First-principles data

Q: What does MACE-MPA-0 (machine-learned potential) give for LaYLu2O6 (space group Pmn21)?
A: The G_VRH is 69.82 GPa, the Hill-averaged Young's modulus is 180.4 GPa, the maximum zone-centre phonon frequency ω_max of the modelled cell is 609.2 1/cm, the mixing energy relative to LaLuO₃ and YLuO₃ in the Pnma structure is 1.900 meV/atom, the Hill-averaged Poisson ratio is 0.292 and the aggregate compressional wave velocity V_P is 5.478 km/s.

Q: What does HSE06 give for a neutral v_Se center (site 2 of 3) in a sheet of Ga₂In₂Se₃Te (supercell of 32 atoms) (remark: doubtful)?
A: The IP is 5.89 eV.

Task: estimate the MS0 result for a neutral Ga vacancy (site 2 of 3) in InGa2As3 (space group Pmm2) (24-atom cell, from the pure elements) (remark: doubtful: it includes the strain energy of another functional's geometry).
Answer: defect formation enthalpy ΔH_f 3.34 eV

Q: What does HSE06 give for the monoclinic CoSrTeO₅(010) surface (space group C2/c, #15) (9.4-Å-thick slab)?
A: The average nearest-neighbor distance ⟨d_NN⟩ is 1.931 Å, the z_max − z_min of the slab's atomic positions is 8.158 Å and the shortest interatomic distance is 1.742 Å.

Task: estimate the LDA result for a freestanding sheet of orthorhombic GaInSe₂ (space group Pmma, #51) (2L).
Answer: m_e* 0.14 mₑ

Q: What does PBEsol give for the trigonal GaIr₃Sc₂(10-10) surface (space group P-3m1, #164) (7.6-Å-thick slab)?
A: The WF is 4.10 eV.

Task: estimate the r2SCAN result for Rb2Au6SnSi (space group R3m) (remark: doubtful: the cell and its end members may not have kept one structure).
Answer: mixing energy relative to RbAu₃Si and RbAu₃Sn in the R3m structure -2.757 meV/atom

Task: estimate the MGGAC result for orthorhombic AlMoSr₄O₈ (space group Cmmm, #65).
Answer: D(E) averaged from about 0.4 eV below to about 0.4 eV above E_F 0.110 states/eV per atom and spin polarization near E_F 97.33 %